Calculated properties

Crystal, Symmetry, System, Functional, Remark, ¹⁷⁷Hf isotropic hyperfine parameter a_iso [MHz], Axial part (A∥ − A_iso)/2 of the ¹⁷⁷Hf hyperfine tensor [MHz]
HfO2, "Pca2_1, #29", "Ti incorporated on the Hf sublattice, charge +2, spin 1, about C1 symmetry, nucleus: Hf with 7 O at 2.09 to 2.21 Å, 2.17 Å from the atom with the most spin", PBEsol on HSE06 geometries, "hardly checked against measurements for such a metal; a lower, rearranged state exists; the electron may be partly the host's own; the isotropic part lacks core polarization", -7.33, -0.28
ordered Hf0.5Zr0.5O2, "Pc, #7", "pair made of Sr incorporated on the Hf sublattice and Ta incorporated on the Hf sublattice, polar orthorhombic phase, Hf and Zr in alternate (001) planes, charge -2, spin 1/2, about C1 symmetry, nucleus: Hf with 7 O at 2.03 to 2.26 Å, 3.75 Å from the atom with the most spin", PBEsol on HSE06 geometries, hardly checked against measurements for such a metal; the isotropic part lacks core polarization, 1.76, 0.51